formula  symmetry  case  functional  remark  isotropic ¹³⁹La hyperfine coupling a [MHz]  axial ¹³⁹La hyperfine coupling b (A∥ = a + 2b) [MHz]
hexagonal lanthanum oxide  P3̄m1, trigonal  defect pair of zirconium replacing lanthanum and a hydrogen interstitial defect, charge +1, spin 1/2, about C1 symmetry, nucleus: La with 7 O at 2.33 to 2.87 Å and 1 H at 2.69 Å, 2.69 Å from the atom with the most spin  DD-PBE0 on HSE06 geometries  hardly checked against measurements for such a metal; this charge is never the stable one; the isotropic part lacks core polarization  32.2  7.13